[PBE] PtNiGe2 (space group Pmc2_1, No. 26), under uniaxial strain of -1% in the [001] direction: a = 3.623 Å, b = 6.100 Å, lattice constant c = 5.528 Å, ρ = 10.85 g/cm³, mean nearest-neighbour distance = 2.423 Å, shortest Pt–neighbor distance in the first coordination shell = 2.466 Å
[RPBE] Heusler Ni2ZnGe: D(E) averaged from about 0.2 eV below to about 0.2 eV above E_F = 0.556 states/eV per atom, average Fermi velocity = 5.579 10⁵ m/s
[PBEsol] Ba3Y2S6 (space group I4/mmm, No. 139), [100], [001] shear strain component = +1.12%: E_strain = 0.076 meV/atom, shear stress = 0.090 GPa
[PET-OMat-S (machine-learned potential)] TiSiC2 (space group P3m1, No. 156): G_Hill = 81.26 GPa, Hill-averaged Young's modulus = 211.6 GPa, C11 = 326.5 GPa, C12 = 108.9 GPa, C13 = 126.4 GPa, C33 = 238.3 GPa
[GLLB-SC] Cd4S3Se (space group P3m1, No. 156), biaxially strained by -0.5% in the (0001) plane: CBM effective mass = 0.15 m₀
[r2SCAN+rVV10] CdPbSbCl (space group P3m1, No. 156): D(E) averaged from about 0.2 eV below to about 0.2 eV above E_F = 0.314 states/eV per atom
[PBE+U] ScCoNiO4 (space group Pmc2_1, No. 26): net spin moment = 0.57 μ_B/atom
[PBE] BaNiO3-type barium zirconium selenide (remark: without LO-TO splitting): highest-frequency Γ mode without LO–TO splitting = 287 cm⁻¹
[GW (G0W0@PBE)] Li3As (space group P63/mmc), on the lattice of Li3P: theoretical energy band gap = 1.17 eV
[PBE] HfGeO4 (space group P-4m2): CBM effective mass = 0.24 m₀
[PBE+D3] anti-K2NiF4-type Ca4As2O, under uniaxial strain of -1% in the [001] direction: harmonic average of the effective mass of holes over crystal directions = 0.397 m₀
[r2SCAN] TiRuIr2Si8 (space group P2/m, No. 10), P = 4 GPa: theoretical energy band gap = 0.00 eV
[PBE] zinc telluride (space group P6_3mc, No. 186): harmonic average of the effective mass of holes over crystal directions = 0.190 m₀; vs observed: ZnTe (F-43m): hole mass 0.6 m_e (300 K)
[r2SCAN+D3(BJ)] Pt5SSe6Te3 (space group P3m1, No. 156), biaxially strained by +0.5% in the (0001) plane (remark: doubtful): lattice constant c = 25.71 Å, ε_⊥ (normal to the (0001) plane) = -1.496 %
[PET-OMat-S (machine-learned potential)] Fe4Co (space group Fmmm, No. 69), [100], [010] shear strain component = +6.75%: E_strain = 17.49 meV/atom, shear stress = 7.361 GPa
[rSCAN] strontium aluminum niobate (space group P4/mmm, No. 123), biaxially strained by -1% in the (100) plane (remark: doubtful): harmonic average of the effective mass of holes over crystal directions = 1.268 m₀